Simulation summary

HfCaS$_{3}$ in P3m1, #156; PBE; hole mass (harmonic mean over directions) 0.649 m_e
TiHfPb$_{2}$O$_{6}$ in P4mm, #99; PBE+U; hole mass (harmonic mean over directions) 0.575 m_e; energy relative to the Imm2 structure -7.25 meV/atom
Na2TaNbO6 in R3; vdW-DF-C09 (remark: doubtful); hole mass (harmonic mean over directions) 4.934 m_e
ZnPbTe$_{2}$ in P$\bar{6}$m2, #187; PBE+D3(BJ)+U; hole mass (harmonic mean over directions) 0.443 m_e